- Pd3AuSn [C2/c, No. 15]: GGA-PBEsol lowest Γ-point phonon frequency excluding acoustic modes (imaginary reported as negative) 40.04 cm^-1
- CuMnBiSe3 [P21/m], (010) surface, 5.9 Å film: HSE06 hybrid DFT (remark: not the ground state; doubtful: it includes the strain energy of another functional's geometry) surface energy γ 0.5 J m⁻²
- MnFePt3Ni3 [Pmmm]: SOGGA11 DOS near EF (about ±0.4 eV) 0.892 states/eV per atom, DOS spin polarization near EF -12.16 %, largest on-site spin moment 3.437 μ_B
- CaCl2, (101)-oriented slab, approximately 14 Å thick: optB88-vdW ionization energy 7.2 eV
- MgTiCu4In2 [P4/mmm, No. 123], Pt_Cu, 1 of 16 replaced: r²SCAN+SOC (remark: doubtful: it includes the strain energy of another functional's geometry) substitution energy E_sub -1.3 eV
- Pd8GaTe2(001) slab [P-1, No. 2], 12.7 Å thick layer: GGA-PBEsol (remark: doubtful: the cells may differ in a second way, such as a distortion that only some of them made, so their differences needn't come from the stated change) surface energy γ 0.9 J m⁻²
- B20 CoSi [P2_13, No. 198], vanadium at the Co position, 1 of 16 replaced: r2SCAN meta-GGA a-axis lattice constant 4.413 angstrom, average distance from the dopant site to its 13 nearest neighbors 2.560 angstrom, relative change in volume per atom 2.077 %
- La2Pd3IrSn4 [C222, No. 21], Zn_Pd (4-fold site), 1 of 9 replaced: r2SCAN meta-GGA substitution energy E_sub 0.9 eV
- SnPS3 [R-3, No. 148], ultrathin sheet, 1L: rev-vdW-DF2 CBM depth below vacuum 4.3 eV
- trigonal BaSi2 [P-3m1]: DFT-LDA DOS near EF (about ±0.4 eV) 0.371 states/eV per atom
- TaV3Te8 [R-3m]: rev-vdW-DF2 theoretical E_gap 0.0 eV
- ScCu4Al [F-43m, No. 216]: HSE03 DOS near EF (about ±0.4 eV) 0.232 states/eV per atom